Simulation summary

Q: What does HSE06 on r²SCAN+rVV10 geometries give for a free-standing (010) slab of polar orthorhombic (Pca21) ZrO2 with 6 cation layers (polar axis c, with 2 HCl taken up on each face per 27 Å² cell) (remark: not checked against measurements; sensitive to the arrangement of H; the k-mesh can miss a band edge)?
A: The electron affinity (from the bulk band edge, mean of both faces) is 4.02 eV.